Simulation summary

Al2GaP2As (P3m1), (11-20) surface, 7.9 Å film by PBE0@PBE => theoretical Eg^dir 2.854 eV
B1 O4 Sb1(100) surface (I4̄, No. 82), 7.2 Å slab by DFT-PBEsol => theoretical Eg^dir 2.710 eV
In3NAsSb (P3m1) by DFT-PBE => lowest optical-branch frequency at the BZ center (negative for an imaginary mode) 31.06 cm^-1
ordered Hf₀.₅Ti₀.₅O₂ (P4̄2₁m, No. 113), palladium at the hafnium position, 1 in every 4 substituted by DFT-PBEsol => theoretical widest gap in the density of states around EF 0.768 eV, theoretical highest occupied to lowest unoccupied eigenvalue gap 0.768 eV [observed: Hf0.5Ti0.5O2 (orthorhombic, Pbcn): optical gap = 3.42 eV (film, annealed, indirect allowed transition, XPS Hf:Ti 0.38:0.62, optical absorption)]